First-principles data

* methylated amorphous SiO2 with 2.8 × 10¹⁴ Si-CH3/cm² and 1.4 × 10¹⁴ OH/cm² (SiOCH model), H2 adsorbed on a full inhibitor layer of octylphosphonic acid (bound by OctPO3H2 + OH* → PC8H18O3* + H2O; 0.7 per nm²), 1.45 nm² periodic slab, gas held at 10 Pa: transition-state theory on HSE06-D3(BJ)//r2SCAN+rVV10 (remark: r2SCAN+rVV10 missed its lab check on layers' densities and losses; one patch of a glass that a learned potential made; the slab may have a lower form) log10(equilibrium coverage) of the molecularly adsorbed species at 250 °C, as a fraction of sites and with reactions neglected -7.0